Calculated properties

| crystal | theory | remark | ΔEv (WTe2 relative to HfS2) [eV] |
|---|---|---|---|
| vertical HfS2/WTe2 heterostructure of monolayers | r²SCAN+rVV10 with HSE06 band edges | unreliable, as it has next to no gap; this method failed a lab check: barrier for holes | 2.01 |